Calculated properties

crystal & space group & system & functional & remark & result \\
\hline
Al$_{2}$Cu intermetallic & P$\bar{3}$m1, no. 164 & -1% isotropic strain within the (0001) plane & GGA-PBEsol & without LO-TO splitting & ω$_{max}$(Γ) 346 1/cm \\
Ag$_{3}$Zn$_{3}$Ge$_{2}$ (silver zinc germanide) & Pmm2, no. 25 & - & r2SCAN meta-GGA & - & volume 16.5 Å³/atom \\
MgMnSe$_{2}$ (magnesium manganese selenide) & Cm, no. 8 & +1% isotropic strain within the (001) plane & PET-OMat-S+D3(BJ) (machine-learned potential) & - & volume 25.4 Å³/atom \\
Sc$_{2}$Ge$_{2}$Te$_{5}$ & P$\bar{3}$m1, no. 164 & - & GGA-PBE & - & effective mass of electrons 0.49 m_0 \\
ordered Na$_{0.5}$Li$_{0.5}$SbSe$_{2}$ & Cm, no. 8 & - & PET-OMat-S (machine-learned potential) & - & volume 26.2 Å³/atom \\
α-zirconium & P6$_{3}$/mmc, no. 194 & +1% axial strain in the [11$\bar{2}$0] direction & GGA-PBE & - & average transverse strain -0.310 % \\
Ga$_{2}$NCl & P$\bar{6}$m2, no. 187 & - & MACE-MPA-0 (machine-learned potential) & doubtful: it includes the strain energy of another functional's geometry & enthalpy of formation -0.37 eV/atom \\
Ni$_{3}$Cu$_{3}$Sn$_{2}$ intermetallic & Pm, no. 6 & ε$_{biax}$ = +3% in the (001) plane, all other strains zero & optB88-vdW & - & average DOS within approximately ±0.2 eV of the Fermi level 0.562 states/eV per atom \\
SiGe & R3m & +1% biaxial strain in the (11-20) plane, other dimensions held & r2SCAN meta-GGA & - & computed smallest valence-to-conduction band gap at the same k-point 0.919 eV \\
ordered YGa$_{0.5}$Al$_{0.5}$N$_{2}$ & P2/m, no. 10 & fixed Y$_{2}$ScAlN$_{4}$ cell & PET-OMAD-S (machine-learned potential) & without LO-TO splitting & ω$_{max}$(Γ) 581 1/cm \\
ordered In$_{0.25}$Al$_{0.75}$As & Amm2, no. 38 & -1.5% isotropic strain within the (010) plane & GGA-PBEsol & - & distance from Al to its farthest first-shell neighbor 2.490 Å; lattice strain perpendicular to the (010) planes 1.064 % \\
InGaSnO$_{5}$ (indium gallium tin oxide) & P2/m, no. 10 & - & PBE0@PBE & - & computed smallest valence-to-conduction band gap at the same k-point 3.617 eV \\
ZnSnCSe & I2$_{1}$2$_{1}$2$_{1}$, no. 24 & -1.5% axial strain in the [010] direction & GGA-PBE & - & a-axis lattice constant 5.282 Å; b 5.246 Å; c-axis lattice parameter 11.44 Å; density 5.763 g/cc; mean nearest-neighbour (NN) spacing 2.231 Å; minimum first-shell distance around C 2.055 Å \\
ordered Hf$_{0.5}$Zr$_{0.5}$C & P4/mmm, no. 123 & - & GGA-PBE & - & a-axis lattice constant 3.309 Å; c-axis lattice parameter 4.679 Å; density 9.519 g/cc; mean nearest-neighbour (NN) spacing 2.339 Å \\
Al$_{3}$PAsSb & Imm2, no. 44 & - & HSE03 & - & computed bandgap 1.64 eV \\
ordered Hf$_{0.75}$Zr$_{0.25}$N & C2/m, no. 12 & - & GGA-PBEsol & - & volume 11.4 Å³/atom \\